With r2SCAN with a full core hole, we obtain for an O atom (neighbours Ga at 1.86 Å (which has 4 O), Zn at 1.95 Å (4 O), In at 2.09 Å (4 O)) in non-crystalline InGaZnO4 formed by cooling at 270 kelvin per picosecond (defect-free, quenched sample 2, 1 eV broadening, energy scale calibrated to ZnO's measured peak) (remark: such values missed their lab check; a learned potential made the glass) an onset energy of the oxygen K-edge NEXAFS spectrum at the 0.25 Mb level of 532.32 eV, an absorption-weighted mean photon energy ⟨E⟩ at the O K edge from 528 to 548 eV of 538.42 eV and an E_peak of the O K-edge absorption (single peak) of 534.9 eV.